Simulation summary

compound, method, shortest bond from adsorbate C to surface Co [Å], shortest bond from adsorbate O to surface Si [Å], shortest bond from adsorbate Si to surface Co [Å], shortest bond from adsorbate Si to surface Si [Å], longest C-C bond length within the adsorbate [Å], longest C-O bond length within the adsorbate [Å]
SiOC(CH₃)(CHC(CH₃)(O)) adsorbed on Co/Si-terminated CoSi₂(110), rev-vdW-DF2, 2.11, 1.69, 2.44, 2.58, 1.53, 1.47